| Compound | Space group | Functional | Fermi-level density of states [per eV per atom] |
|---|---|---|---|
| orthorhombic Al2GaLa | Cmcm, No. 63 | r²SCAN | 0.30 |
| Sr2AuUS5 | Cmc21 | r²SCAN | 0.33 |
| monoclinic Mo2W2V | C2/m, No. 12 | r²SCAN | 0.43 |
| Rh2Pt4Cu3 | C2/m | r²SCAN | 1.08 |
| hexagonal PdSc6Si2 | P-62m, No. 189 | r²SCAN | 0.58 |
| PdPtAl2 | P21 | r²SCAN | 0.20 |
| tetragonal Pd6ScCa | P4/mmm, No. 123 | r²SCAN | 0.73 |
| orthorhombic Ag4Mg4Ca3 | Immm, No. 71 | r²SCAN | 0.49 |
| monoclinic PtPd2Sc8 | C2/m, No. 12 | r²SCAN | 0.70 |
| NbMoCo6 | P-6m2 | r²SCAN | 0.38 |
| Eu2CdAs2 | Cmc21 | r2SCAN+rVV10 | 0.096 |
| monoclinic Cu2YSe3 | C2/m, No. 12 | r²SCAN | 0.63 |